First-principles data

r2SCAN predicts that Mo5Ge3C (P6_3/mcm) has a formation energy of -0.07 eV/atom.
r2SCAN predicts that MgAg4Al3 (Im-3m) has a formation energy of -0.04 eV/atom.
PBE predicts that Co2SbAs5 (C2/m) has a formation energy of -0.25 eV/atom.
PBE predicts that Sc3Ti3Al2Ge2 (P21/m) has a formation energy of -0.57 eV/atom.